When La₂FeAlO₆ (P4/mmm, No. 123) (at 3 GPa) is calculated with RPBE, the density of states within about 0.2 eV of the Fermi level is 0.279 states/eV per atom and the spin polarisation near the Fermi level is -55.27 %.

When a two-dimensional (2D) nanosheet of W₃MoS₇Te (isotropic in-plane strain of +2.4%) is calculated with revTPSS, the theoretical band gap is 1.05 eV.

We ran r2SCAN+rVV10 on Au₄SnSiSb₄ (Amm2, No. 38) and found that its theoretical band gap is 0.00 eV.

When BaCaSn₂O₆ (Fm3̄m, No. 225) is calculated with GGA-PBEsol (remark: without LO-TO splitting), the highest zone-center phonon is 789 cm-1.

When SiGe (P21/m) (-1.2% biaxial strain in the (001) plane) is calculated with Tersoff (force field), the volume is 20.9 Å³/atom.

We ran HSE06 on Si5Ge3 (P-43m) and found that its theoretical smallest direct gap is 1.062 eV.

We ran GGA-PBEsol on Hf₄ZrN₅ (I4/m, No. 87) (biaxially strained by +0.8% in the (001) plane) and found that its volume is 11.6 Å³/atom.

We ran HSE06 on MgCdZn₂O₄ (P3m1, No. 156) (+2.25% uniaxial deformation along [112̄0]) and found that its theoretical smallest direct gap is 1.862 eV.

We ran GGA-PBE on CdHgBe₃Se₅ (Imm2, No. 44) and found that its volume is 21.8 Å³/atom.

When Mn₂Co₂N (Cmmm, No. 65) is calculated with GGA-PBEsol, the lattice constant a is 5.640 Å, the lattice constant b is 6.384 Å, the lattice constant c is 2.752 Å, the density is 8.101 g/cm³, the mean distance to the nearest neighbour is 1.879 Å and the shortest distance from N to its first shell of neighbours is 1.854 Å.

When SnGeSi₄N₈ (Pm, No. 6) (+2.4% (001) biaxial strain, out-of-plane dimension fixed) is calculated with GGA-PBE, the electron effective mass is 0.37 m_e.

We ran GGA-PBEsol on a sheet of BiSbSeTe2 (+4.5% uniaxial strain in its plane, at right angles to a shortest lattice vector, other dimensions held) and found that its theoretical band gap is 0.34 eV.

We ran MACE-MPA-0 (machine-learned potential) on In2Ga2P3As (R3m) and found that its volume is 24.5 Å³/atom.

We ran GGA-PBE on gamma-silicon nitride and found that its lowest optical phonon at the zone centre (negative if imaginary) is 304.8 cm⁻¹ and its mean electronic relative permittivity is 5.296. Experiment gives Si3N4 (amorphous) an electronic permittivity of 4.2.

We ran PBE+D3(BJ) on Bi₂SSeTe (P2/m, No. 10) and found that its density is 7.524 g/cm³ and its mean distance to the nearest neighbour is 2.912 Å.

We ran GFN1-xTB (tight binding) on Sn₂PbSi₅ (Cmm2, No. 35) and found that its bulk modulus is 69 GPa.

We ran PW91 on FeIrNi₂ (Pmm2, No. 25) (at 12 GPa) and found that its density of states within about 0.2 eV of the Fermi level is 1.281 states/eV per atom, its spin polarisation near the Fermi level is -9.97 % and its largest spin moment on one atom is 2.628 μB.

We ran r²SCAN on actinium trichloride (AcCl₃) (P6₃/m, No. 176) (in the AcBr₃ lattice) and found that its theoretical smallest direct gap is 5.743 eV.

We ran LDA on Sc₃AlIn₂N₆ (C2/m, No. 12) and found that its volume is 11.0 Å³/atom.

When Ta₂NbTe₆ (Cm, No. 8) (biaxially strained by +1.5% in the (100) plane) is calculated with PBE+D3(BJ), the longest distance from Nb to its first shell of neighbours is 2.898 Å and the strain normal to the (100) plane is -1.465 %.

We ran GGA-PBEsol on HfZrTa₂Si₄ (Pmm2, No. 25) and found that its volume is 16.5 Å³/atom.

When WMoSi₂C₄ (P3m1, No. 156) (P3m1 configuration, 10% heteroatomic pairs) is calculated with r²SCAN (remark: doubtful: it includes the strain energy of another functional's geometry), the energy relative to the P3m1 order with 20% unlike pairs is 14.69 meV/atom.

We ran LAK on Tl₂CsScF₆ (I4/m, No. 87) (at 4 GPa) and found that its electron effective mass is 0.50 m_e.

We ran GGA-PBE on a sheet of InTe (-2% biaxial strain in its plane) and found that its ionization potential is 5.51 eV.